Rb2Cu(H2P2O7)2·2H2O (P-1), neutral P-site vacancy (V_{P}), Wyckoff 2i, x = 0.25, y = 0.69, z = 0.76, phosphorus-rich growth by DFT (r2SCAN) → formation energy 10.6 eV
strontium ytterbium rhenium oxide Sr2YbReO6 (Fm-3m), (311)-oriented surface, top layer Yb, then O and, on the other side, top layer O, then SrO2 by DFT (r2SCAN) → mean surface energy 1.30 J/m², mean tensile surface stress averaged over directions 0.5 N/m
vanadium aluminum germanide V2Al5Ge5 (Cmcm), (021)-oriented surface, top layer Al, then Ge, Al and Ge and, on the other side, top layer Ge, then Al and Al by DFT (r2SCAN) → mean surface energy 1.01 J/m², mean tensile surface stress averaged over directions 2.0 N/m
calcium aluminum hafnium oxide Ca2Al2Hf2O9 (Pbcn), Ca-site vacancy (V_{Ca}) by r2SCAN with HSE06 band edges → zero phonon line (electron capture at charge -1) 4.90 eV, relaxation energy (electron capture at charge -1) 1.35 eV, mean phonon energy (electron capture at charge -1) 61 meV, lower bound on the Huang Rhys factor (electron capture at charge -1) 22.1, classical barrier to nonradiative capture (electron capture at charge -1) 2.34 eV, emission peak if radiative (electron capture at charge -1) 3.55 eV